Computed values

Sc2TiNbGe2 in P-4m2, (001) surface, 7.3 Å film
functional: r2SCAN+SOC
surface energy: 1.03 J/m2

MgPtIn in I4mm, (100) surface, 12.1 Å film
functional: MACE-MPA-0 (machine-learned potential)
surface energy: 1.02 J/m2

Pb3S2Se in P21/m, (100) surface, 14.6 Å film
functional: HSE12s
ionization potential: 5.02 eV

orthorhombic BaGeO3
functional: PBEsol
volume: 16.7 Å³/atom